First-principles data

Task: estimate the HSE06 result for the Ta2Nb (100) surface (I4/mmm) (9.8 Å film).
Answer: electron work function 3.6 eV

Task: estimate the PBEsol result for Sb incorporated on the Si sublattice in Co2FeSi (Fm-3m) (1 in 8) (remark: doubtful).
Answer: spin polarisation near the Fermi level -66.10 %

Q: What does PBEsol give for Zr4NbC5 (I4/mmm)?
A: The C33 is 544.8 GPa, the C44 is 167.9 GPa and the Voigt-Reuss-Hill Poisson ratio ν_VRH is 0.205.

Task: estimate the r2SCAN result for Na incorporated on the Nb sublattice (site 2 of 2) in monoclinic NbTe2 (C2/m) (1 in 9).
Answer: electronic DOS in a window of about ±0.4 eV centered on the Fermi energy 0.471 states/eV per atom

Task: estimate the MACE-MPA-0 (machine-learned potential) result for Sr2Pb2SiGe (Pmn21).
Answer: polycrystalline transverse sound velocity 1.310 km/s and Debye temperature from elastic constants 142.5 K

Q: What does r2SCAN give for Mo substituting for Si in stannite Cu2ZnSiTe4 (I-42m) (1 in 5)?
A: The substitution energy is 1.0 eV.

Q: What does r2SCAN give for the (100) surface of RbSrCl3 (Pnma) (7.9 Å film)?
A: The conduction band minimum below the vacuum level is 1.7 eV.

Q: What does r2SCAN give for RuPt2Al4 (R-3m)?
A: The electronic DOS in a window of about ±0.2 eV centered on the Fermi energy is 0.252 states/eV per atom.